## MnTiO₄ [P2₁2₁2]
r2SCAN+U results
theoretical smallest valence-to-conduction band separation at the same k-point: 1.77 eV

## TlPO2F2 [Cmcm]
HSE06 results
theoretical smallest valence-to-conduction band separation at the same k-point: 5.38 eV

## V₃(PO₄)₂ [P4₃32]
r2SCAN+U results
theoretical smallest valence-to-conduction band separation at the same k-point: 2.84 eV

## SrCaU₂O₈ [C2/m]
HSE06 results
theoretical smallest valence-to-conduction band separation at the same k-point: 3.79 eV

## GaZrF7 [Cmme]
HSE06 results
theoretical smallest valence-to-conduction band separation at the same k-point: 7.87 eV

## SrAs₂O₆ [P6₃/mcm]
HSE06 results
theoretical smallest valence-to-conduction band separation at the same k-point: 5.97 eV
calculated density: 4.97 g/cm3
energy above the convex hull of competing phases: -81 meV per atom

## Cs₂Li₄Se₂S [I4/mmm]
HSE06 results
theoretical smallest valence-to-conduction band separation at the same k-point: 3.43 eV
theoretical band gap with SOC: 3.31 eV
calculated density: 3.62 g/cm3
energy above the convex hull of competing phases: 44 meV per atom

## LaNb3O9 [Pnma]
HSE06 results
theoretical smallest valence-to-conduction band separation at the same k-point: 3.59 eV

## olivine-type Mg₂SnS₄
HSE06 results
theoretical smallest valence-to-conduction band separation at the same k-point: 3.25 eV
experiment: band gap = 2.05 eV (orthorhombic, approximate)

## Li₂AgSc₃S₆ [P31m]
HSE06 results
theoretical smallest valence-to-conduction band separation at the same k-point: 3.38 eV
theoretical band gap with SOC: 2.73 eV

## SrAlSiN₃ [Cc]
HSE06 results
theoretical smallest valence-to-conduction band separation at the same k-point: 4.73 eV

## (NO₂)SbF₆ [Cmmm]
r2SCAN+rVV10 results
theoretical smallest valence-to-conduction band separation at the same k-point: 4.38 eV

## LiMgBeInTe4 [I-4]
HSE06 results
theoretical smallest valence-to-conduction band separation at the same k-point: 2.78 eV
theoretical band gap with SOC: 2.24 eV

## KNa₅Ba₃O₆ [P2₁/m]
HSE06 results
theoretical smallest valence-to-conduction band separation at the same k-point: 4.17 eV

## LiAlSi₂N₄ [Pbca]
HSE06 results
theoretical smallest valence-to-conduction band separation at the same k-point: 5.15 eV

## BiCuCl₄ [P2₁/c]
HSE06 results
theoretical smallest valence-to-conduction band separation at the same k-point: 3.14 eV
theoretical band gap with SOC: 2.19 eV

## HgF2 [Fm-3m]
r2SCAN+rVV10 results
theoretical smallest valence-to-conduction band separation at the same k-point: 1.44 eV

## K₂CuGaAs₂ [Ibam]
HSE06 results
theoretical smallest valence-to-conduction band separation at the same k-point: 1.55 eV

## LiGeS₂ [P-1]
HSE06 results
theoretical smallest valence-to-conduction band separation at the same k-point: 3.02 eV
calculated density: 2.76 g/cm3

## CoInTe₂ [C2]
HSE06 results
theoretical smallest valence-to-conduction band separation at the same k-point: 0.62 eV

## HfSi₂N₄ [R-3m]
r²SCAN results
theoretical smallest valence-to-conduction band separation at the same k-point: 2.66 eV

## CsCdAs [P6₃/mmc]
HSE06 results
theoretical smallest valence-to-conduction band separation at the same k-point: 0.55 eV

## Ca₂Mg₆ZnN₆ [P6₃/mmc]
HSE06 results
theoretical smallest valence-to-conduction band separation at the same k-point: 2.65 eV

## Cu2SO4 [Fddd]
HSE06 results
theoretical smallest valence-to-conduction band separation at the same k-point: 3.13 eV